Simulation summary

r2SCAN meta-GGA run on RuSi7 (R-3), (12-32) surface finished: work function Φ = 4.70 eV
r2SCAN+rVV10 run on Rb4O (I4/mmm, #139), (110)-oriented surface finished: specific surface energy = 0.15 J m-2